Computed values

InGaZnO4 (R3m) with La on 11.1% of the Zn sites (1.4×10²¹ cm⁻³), crystal with Ga and Zn in separate layers, periodic array of neutral dopants, at the undoped r2SCAN lattice, site symmetry m
functional: r2SCAN
remark: not checked against measurements; the cell's shape limits the site symmetry
average La nearest-neighbor distance: 2.246 angstrom
shortest nearest-neighbour bond length at the lanthanum atom: 2.201 angstrom
longest bond length around La: 2.265 angstrom
shift of La away from its nominal lattice site: 0.12 angstrom
average bond length of the replaced host atom before doping: 1.987 angstrom